Task: estimate the AM05 result for Ag2CdSiS4 (Pmn21) (remark: doubtful: it includes the strain energy of another functional's geometry).
Answer: formation energy -0.4 eV/atom